[r2SCAN] ScZr2Sn (space group P4/mmm): resistivity times mean free path along worst axis = 14.6 ×10⁻¹⁶ Ω m²
[r2SCAN] HfRhPtAl (space group I-4m2): resistivity times mean free path along worst axis = 57.1 ×10⁻¹⁶ Ω m²
[r2SCAN] VCuSn2 (space group P4/nmm): resistivity times mean free path along worst axis = 47.6 ×10⁻¹⁶ Ω m²
[r2SCAN] CaTi2Pt2 (space group I4/mmm): resistivity times mean free path along worst axis = 26.0 ×10⁻¹⁶ Ω m²
[r2SCAN] NiPdSb (space group P4/nmm): resistivity times mean free path along worst axis = 14.2 ×10⁻¹⁶ Ω m²
[r2SCAN] Sc2Mg3Ag2 (space group C2/m): resistivity times mean free path along worst axis = 16.1 ×10⁻¹⁶ Ω m²
[r2SCAN] CaRh2Ga2B (space group P4/mmm): resistivity times mean free path along worst axis = 27.6 ×10⁻¹⁶ Ω m²
[r2SCAN] Co4Ir (space group I4/m): resistivity times mean free path along worst axis = 8.02 ×10⁻¹⁶ Ω m², spin polarisation of current = 21 %
[r2SCAN] SrAuZn2Ga (space group Imm2): resistivity times mean free path along worst axis = 15.5 ×10⁻¹⁶ Ω m²
[r2SCAN] MgCo6Ge6 (space group Immm): resistivity times mean free path along worst axis = 61.7 ×10⁻¹⁶ Ω m²
[r2SCAN] Na2HgIn3 (space group Pmm2): resistivity times mean free path along worst axis = 31.6 ×10⁻¹⁶ Ω m²
[r2SCAN] PtCuIn (space group P4/nmm): resistivity times mean free path along worst axis = 11.3 ×10⁻¹⁶ Ω m²
[r2SCAN] ScCuAs2 (space group I4/mmm): resistivity times mean free path along worst axis = 139 ×10⁻¹⁶ Ω m²
[r2SCAN] Sc2PtZn (space group P4/mmm): resistivity times mean free path along worst axis = 15.5 ×10⁻¹⁶ Ω m²
[r2SCAN] TiCuZn (space group P-6m2): resistivity times mean free path along worst axis = 28.6 ×10⁻¹⁶ Ω m²
[r2SCAN] Ag5Au (space group Cmmm): resistivity times mean free path along worst axis = 10.5 ×10⁻¹⁶ Ω m²
[r2SCAN] Y2CoInC (space group P4/mmm): resistivity times mean free path along worst axis = 26.7 ×10⁻¹⁶ Ω m²
[r2SCAN] Ti2Pd2In (space group P4/mbm): resistivity times mean free path along worst axis = 21.3 ×10⁻¹⁶ Ω m², spin polarisation of current = 6 %
[r2SCAN] Hf4Ti2Al3N3 (space group C2/c): resistivity times mean free path along worst axis = 25.7 ×10⁻¹⁶ Ω m²
[r2SCAN+rVV10] PtTe (space group P42/mmc): resistivity times mean free path along worst axis = 245 ×10⁻¹⁶ Ω m²
[r2SCAN] Zr4InC3 (space group P63/mmc): resistivity times mean free path along worst axis = 92.6 ×10⁻¹⁶ Ω m²
[r2SCAN+U] MnRhO4 (space group I41md): resistivity times mean free path along worst axis = 115 ×10⁻¹⁶ Ω m², spin polarisation of current = 100 %
[r2SCAN] Zr3TlS (space group Cmcm): resistivity times mean free path along worst axis = 28.0 ×10⁻¹⁶ Ω m²
[r2SCAN] ScZr (space group C2/m): resistivity times mean free path along worst axis = 19.9 ×10⁻¹⁶ Ω m²
[r2SCAN] YSc2InO (space group P4/mmm): resistivity times mean free path along worst axis = 13.9 ×10⁻¹⁶ Ω m²
[r2SCAN] Sc3Zr (space group Imm2): resistivity times mean free path along worst axis = 25.9 ×10⁻¹⁶ Ω m², spin polarisation of current = 14 %
[r2SCAN] BaRhSi3 (space group I4mm): resistivity times mean free path along worst axis = 20.2 ×10⁻¹⁶ Ω m²
[r2SCAN] Ba2RhCu (space group Amm2): resistivity times mean free path along worst axis = 111 ×10⁻¹⁶ Ω m²
[r2SCAN] Nb10Ga6C (space group P-31m): resistivity times mean free path along worst axis = 31.5 ×10⁻¹⁶ Ω m²
[r2SCAN] Ag9ZnIn2 (space group P4/mmm): resistivity times mean free path along worst axis = 12.9 ×10⁻¹⁶ Ω m²
[r2SCAN] V2CrMn (space group P4/mmm): resistivity times mean free path along worst axis = 10.3 ×10⁻¹⁶ Ω m², spin polarisation of current = -39 %
[r2SCAN] La5Co2Cu5 (space group C2/m): resistivity times mean free path along worst axis = 34.2 ×10⁻¹⁶ Ω m²